| formula | symmetry | functional | remark | bulk over shear modulus | longitudinal sound speed [km/s] | transverse sound speed [km/s] | mean sound speed [km/s] | Debye temperature [K] | minimum lattice thermal conductivity [W/(m K)] |
|---|---|---|---|---|---|---|---|---|---|
| Zr6NS | R32 | r²SCAN | metallic, and in good metals electrons carry most of the heat | 2.55 | 5.56 | 2.82 | 3.17 | 347 | 0.84 |
| triclinic C9H15NO7S | #1 | r²SCAN+rVV10 | - | 1.76 | 3.91 | 2.22 | 2.47 | 362 | 1.1 |
| monoclinic Ga3Pd2Sc2 | #12 | r²SCAN | metallic, and in good metals electrons carry most of the heat | 2.46 | 5.05 | 2.59 | 2.90 | 335 | 0.86 |
| tetragonal GdScSi | #139 | r²SCAN | metallic, and in good metals electrons carry most of the heat | 1.44 | 5.14 | 3.09 | 3.42 | 357 | 0.77 |
| tetragonal Ca3In12Zn | #123 | r²SCAN | metallic, and in good metals electrons carry most of the heat | 2.69 | 3.13 | 1.56 | 1.75 | 178 | 0.40 |
| Hf2MnCo | Fm-3m | r²SCAN | metallic, and in good metals electrons carry most of the heat | 1.88 | 4.71 | 2.62 | 2.92 | 348 | 0.89 |
| monoclinic Mg11NiSr | #12 | r²SCAN | metallic, and in good metals electrons carry most of the heat | 2.14 | 5.30 | 2.85 | 3.18 | 332 | 0.76 |
| orthorhombic Ba2CaS3 | #71 | r²SCAN+rVV10 | - | 1.69 | 4.79 | 2.76 | 3.06 | 295 | 0.60 |
| RbLaW2O8 | C2/m | r²SCAN | - | 2.51 | 4.59 | 2.34 | 2.62 | 319 | 0.86 |
| monoclinic CF4 | #15 | r²SCAN+rVV10 | - | 1.86 | 2.66 | 1.49 | 1.66 | 216 | 0.60 |
| orthorhombic FeIrNiV | #47 | r²SCAN | metallic, and in good metals electrons carry most of the heat | 1.79 | 5.68 | 3.21 | 3.57 | 459 | 1.3 |
| orthorhombic Al3Ba4Si | #25 | r²SCAN | metallic, and in good metals electrons carry most of the heat | 1.64 | 3.49 | 2.02 | 2.24 | 201 | 0.38 |